1. LiO$_4$RbW (I$\bar{4}$): PBEsol elastic constant C33 22.92 GPa, elastic constant C44 7.08 GPa, Poisson's ratio (Hill average) 0.280, longitudinal speed of sound in a polycrystal 2.843 km/s, transverse speed of sound in a polycrystal 1.571 km/s, elastic Debye temperature 196.8 K
2. Pb3ZnSTe3 (R3m): HSE06 elastic constant C33 56.54 GPa, elastic constant C44 0.60 GPa, Poisson's ratio (Hill average) 0.431
3. Mo$_4$Nb$_3$V (P4/mmm): PBEsol elastic constant C33 412.0 GPa, elastic constant C44 56.37 GPa, Poisson's ratio (Hill average) 0.345, longitudinal speed of sound in a polycrystal 6.021 km/s, transverse speed of sound in a polycrystal 2.927 km/s, elastic Debye temperature 390.6 K
4. AlCuRu (P4/nmm): PBEsol elastic constant C33 262.9 GPa, elastic constant C44 148.6 GPa, Poisson's ratio (Hill average) 0.281, longitudinal speed of sound in a polycrystal 6.263 km/s, transverse speed of sound in a polycrystal 3.459 km/s, elastic Debye temperature 491.9 K